N on O's site near the interface of Al2O3 on Al0.25Ga0.75N(0001), 4.5 Å into the amorphous Al2O3 from interface 2, the N face, (000-1), of Al0.25Ga0.75N against Al2O3, at a site bonded to 3 Al | r2SCAN (remark: one site in one model; the same calculation in HSE06 missed its lab check) | effective electron correlation energy, U_eff, of the defect in charge state 0: 0.79 eV
interstitial N near the interface of amorphous Al2O3 on amorphous InGaZn4O7, 1.7 Å into the amorphous InGaZn4O7 from interface 1, bonded to 1 Al + 2 O at charge +3, bonded to 1 O + 3 Zn at charge -1 | TASK (remark: one site in one model; its depth differs with its charge; the same calculation in HSE06 missed its lab check) | effective electron correlation energy, U_eff, of the defect in charge state 0: 0.88 eV
Al-vacancy defect near the interface of pseudomorphically strained Al<sub>0.25</sub>Ga<sub>0.75</sub>N on GaN(0001), interface 2: N-polar GaN(000-1) in contact with Al<sub>0.25</sub>Ga<sub>0.75</sub>N, site 1.0 Å into Al<sub>0.25</sub>Ga<sub>0.75</sub>N with 4 N neighbours | TASK (remark: one site in one model; the same calculation in HSE06 missed its lab check) | effective electron correlation energy, U_eff, of the defect in charge state -1: 0.38 eV | effective electron correlation energy, U_eff, of the defect in charge state -2: 0.42 eV
Zn on Al's site near the interface of amorphous Al2O3 on amorphous InGaZnO4, 5.0 Å into the amorphous Al2O3 from interface 1, at a site bonded to 5 O | r2SCAN (remark: one site in one model; not converged with the cell's size; the same calculation in HSE06 missed its lab check) | effective electron correlation energy, U_eff, of the defect in charge state 0: 1.03 eV